* UO2F2 [R-3m], 2D sheet, 1 layer: TASK CBM depth below vacuum 6.28 eV
* BaNiRuGe2 [I-4m2]: PBEsol E_f -0.49 eV/atom
* CaRh2GaGe [I4mm], neutral antisite Rh on the Ge sublattice, 25-atom cell, from the pure elements: r2SCAN+rVV10 formation enthalpy 2.27 eV
* Ti4GeN2 [Cmcm], In at the Ge position, 1 in 6: HSE06 energy of substitution 1.86 eV